First-principles data

GaIn<sub>4</sub>P<sub>3</sub>As<sub>2</sub> (R3m) by PBEsol => lattice parameter along the a axis 4.155 Å, lattice parameter c 51.06 Å, crystal density 5.037 g/cc, average nearest-neighbor distance 2.527 Å, shortest interatomic distance 2.449 Å
NbAg<sub>2</sub>NaTe<sub>4</sub> (Fmm2) by PET-OMAD-S (machine-learned potential) => atomic volume 33.4 Å³/atom